Computed values

| crystal | space group | theory | Poisson's ratio from the Hill-averaged bulk and shear moduli | isotropic aggregate V_P [km s⁻¹] | transverse sound velocity v_t of the polycrystalline aggregate [km s⁻¹] | Debye temperature (elastic) [K] |
|---|---|---|---|---|---|---|
| Ag₃PTe₄ | P4̄3m, No. 215 | DFT (PBEsol) | 0.442 | 3.190 | 1.032 | 112.1 |
| yttrium gallium fluoride YGaF₆ | Fm3̄m, No. 225 | HSE06 hybrid DFT | 0.315 | 6.634 | 3.449 | 449.0 |